At the PET-OMat-S (machine-learned potential) level, Cs$_{4}$Br$_{3}$Cl (Im$\bar{3}$m, cubic) shows a volume of 41.2 Å³ per atom.
According to GGA-PBEsol, a (110)-oriented surface of TiNiSi (F$\bar{4}$3m, cubic) (5.9 Å film) has a mean distance to the nearest neighbour of 2.317 Å, a distance between the film's outermost nuclei of 3.896 Å and a shortest distance between two atoms of 2.299 Å.
At the optB88-vdW level, a (001)-oriented surface of IrCoGeSi (P2$_{1}$, monoclinic) (9.6 Å film) shows a work function of 4.50 eV.
At the GGA-PBEsol level, an ultrathin sheet of TiSnSe$_{4}$ shows a work function of 5.85 eV.
At the GGA-PBE level, Ge substituting for Sn in Zr2CSn MAX phase (P63/mmc) (25% Ge) shows a density of states within about 0.4 eV of the Fermi level of 0.377 states/eV per atom.
At the GGA-PBEsol level, In$_{3}$Ga$_{2}$Al$_{3}$P$_{3}$N$_{5}$ (Cm, monoclinic) shows a volume of 15.6 Å³ per atom.
At the HSE03 level, the (010) surface of Ba3Cd2Sb4 (C2/m) (9.9 Å film) shows an electron affinity of 3.33 eV.
At the PET-OMAD-S (machine-learned potential) level, a neutral missing Cu atom in CuAl$_{4}$ (Immm, orthorhombic) (35-atom cell, Al-rich) shows a formation energy of 0.70 eV.
According to GGA-PBEsol, As substituting for Sb (site 4 of 8) in In$_{3}$Al$_{5}$Sb$_{8}$ (Pm, monoclinic) (1 in 16) has a lattice constant a of 7.681 Å, a lattice constant b of 4.434 Å, a lattice constant c of 14.69 Å, a mean distance from the doped site to its 4 nearest neighbours of 2.566 Å and a change in volume per atom of -1.429 %.
At the PET-OMat-S (machine-learned potential) level, a neutral Si interstitial in SiSn (P1) (24-atom cell, Si-rich) shows a formation energy of 2.27 eV.
In experiments on GaSe (phase not stated), the electron affinity is 3.35 eV. At the PBE0@PBE level, an ultrathin sheet of beta-GaSe (P6$_{3}$/mmc, hexagonal) (1 layer) shows an electron affinity of 3.10 eV.
At the GGA-PBE level, YLuO$_{3}$ (R3c, rhombohedral) shows an electron effective mass of 0.44 electron masses.
At the GGA-PBE level, a (010)-oriented surface of TaW (Imma, orthorhombic) (9.1 Å film) shows a density of states within about 0.2 eV of the Fermi level of 0.787 states/eV per atom.
According to GGA-PBE, a sheet of 1T-PtSe2 (P-3m1) (2 layers) has an ionization energy of 4.79 eV.
At the GGA-PBEsol level, a (100)-oriented surface of YNbO$_{4}$ (P2$_{1}$, monoclinic) (15.3 Å film) shows an ionization energy of 6.83 eV.
According to WC, a (0001) film of Lu2O3 (about 12 Å thick) has an ionization energy of 6.65 eV.